Simulation summary

| formula | symmetry | case | method | result |
|---|---|---|---|---|
| Cd3CaO4 | Cmmm | +0.5% biaxial strain in the (001) plane | DFT-r2SCAN | elastic strain energy 0.389 meV/atom; average of the two in-plane principal stresses (tension taken as positive) 1.113 GPa |
| Al2 N1 Sn1 | No. 194 | - | DFT-PBEsol | formation energy per atom -0.26 eV per atom |